Simulation summary

P4/mmm TiAlN2(001) [rock salt (100)] on F-43m ZnS(110)
functional: r²SCAN+rVV10
remark: this method failed a lab check: work of separation
work of interfacial separation: 0.91 J m⁻²

R-3m As(0001) on P63/m Si3N4(0001)
functional: r²SCAN+rVV10
shortest film–substrate distance: 1.90 Å
dipole-induced potential shift at the interface: -0.90 eV

TbAs (100)/AlF₃ (112̄0)
functional: r²SCAN+rVV10 with HSE06 band edges
remark: this method failed a lab check: a barrier's change between two metals on one substrate; 4f levels left out
electron injection barrier: 2.98 eV
hole injection barrier: 7.77 eV

substitutional Er on the Ti site at the C49-TiSi₂(010)/Si₀.₅Ge₀.₅(001) interface, 1.62×10¹⁴ atoms/cm²
functional: HSE06
remark: an idealized interface; the same calculation in r2SCAN failed its lab check
ΔE(X_Ti, layer 2 of C49-TiSi₂), referenced to the main interface site: 0.00 eV
−E_seg for a dopant on the Ti site in bulk C49-TiSi₂, with E_seg = E(main interface site) − E(bulk): 1.10 eV

TmTl (100)/AlInP₂ (001) [zincblende (100)]
functional: r²SCAN+rVV10 with HSE06 band edges
remark: this method failed a lab check: a barrier's change between two metals on one substrate; 4f levels left out
electron injection barrier: 0.83 eV
hole injection barrier: 1.35 eV

Ni(001) on ZrO2(210) (polar orthorhombic hafnia structure)
functional: r²SCAN+rVV10
interfacial distance: 1.48 Å

SnS₂/WSeTe vdW heterojunction
functional: r²SCAN+rVV10 with HSE06 band edges
remark: unreliable, as it has next to no gap; this method failed a lab check: barrier for holes
valence band offset (WSeTe relative to SnS₂): 2.465 eV

PbS (100) covered by Pt₂B (0001)
functional: r²SCAN+rVV10
remark: this method failed a lab check: work of separation
work of interfacial separation: 1.59 J m⁻²